Simulation summary

compound	symmetry	case	theory	remark	result
Mg₃Y₄Bi	R3̄m	(101̄0) surface, film 7.7 angstroms in thickness	r2SCAN meta-GGA	-	mean nearest-neighbor separation 3.180 angstrom; slab thickness between the outermost nuclei 6.682 angstrom; shortest nearest-neighbor distance 3.086 angstrom
Rh3Pt5	I4/mmm	-	HSE06 hybrid DFT	-	DOS near EF (about ±0.4 eV) 1.190 states/eV per atom
La₁₂AsPS₁₀	C2/m	-	PET-OMat-S (machine-learned potential)	-	bulk modulus K 76 GPa
LaCrFeP₂	I4̄m2	Ni replacing Fe (Ni_Fe), 1 out of 5	DFT (PBEsol)	-	DOS near EF (about ±0.4 eV) 0.791 states/eV per atom; spin polarization near the Fermi level -16.78 %; total spin moment per cell 11.11 Bohr magnetons; largest local spin magnetic moment μ_spin 1.461 Bohr magnetons
Pd8CuSi2	Immm	(001) surface, 11.4 Å film	TASK	-	DOS near EF (about ±0.2 eV) 0.333 states/eV per atom
WMo₃Se₅Te₃	Pm	I replacing Te (I_Te) (site 2 of 3), 1 out of 6	HSE06+D3(BJ)	-	theoretical largest energy gap near the Fermi level 0.749 eV; theoretical energy of the lowest unoccupied state relative to the highest occupied state 0.000 eV
Hf4Ir3Zn	I4/mmm	neutral B interstitial, 32-atom cell, from the pure elements	r2SCAN+SOC	doubtful: it includes the strain energy of another functional's geometry	energy of formation -0.36 eV
BaB₆	Pm3̄m	(110) surface, film 6.0 angstroms in thickness	r2SCAN meta-GGA	-	electron affinity (EA) 4.34 eV
Fe₄Pd₄Ni	I4/mmm	(110) surface, film 11.4 angstroms in thickness	EAM (force field)	-	γ_surf 1.71 J/m^2
Ca₂CdI₆	C2/m	-	HSE06+D3	-	length of lattice vector a 16.27 angstrom; length of lattice vector b 4.424 angstrom; cell parameter along the c axis 10.51 angstrom; volumetric mass density 4.334 g/cm³; mean nearest-neighbor separation 3.071 angstrom; lattice parameter β (conventional cell) 104.8 degrees
RuNiSi	-	(001)-oriented slab, thickness ≈ 10 Å, indices referred to the ordered cell, Ir substituted for the outermost Ni	HSE06 hybrid DFT	-	DOS near EF (about ±0.2 eV) 0.532 states/eV per atom
Hf₄NiSi	P4/mcc	neutral Hf-on-Ni antisite defect (Hf_Ni), 24-atom supercell	HSE06 hybrid DFT	-	DOS near EF (about ±0.4 eV) 0.707 states/eV per atom
K₂PdF₆	P3̄m1	neutral missing F atom (v_F), 27-atom supercell	r2SCAN+rVV10	-	total spin moment per cell 1 Bohr magnetons; largest local spin magnetic moment μ_spin 0.558 Bohr magnetons
ilmenite-type ZnGeO₃	-	(101̄1) surface, film 8.2 angstroms in thickness	HSE06 hybrid DFT	-	mean nearest-neighbor separation 1.811 angstrom; slab thickness between the outermost nuclei 8.080 angstrom; shortest nearest-neighbor distance 1.705 angstrom
Ca₄Mg₃CoS₈	Fmm2	-	PET-OMat-S (machine-learned potential)	-	E_form -1.47 eV atom⁻¹
NbRh	P4/mmm	Sc substituting for Nb, 1 in 16	r2SCAN meta-GGA	-	DOS near EF (about ±0.4 eV) 0.834 states/eV per atom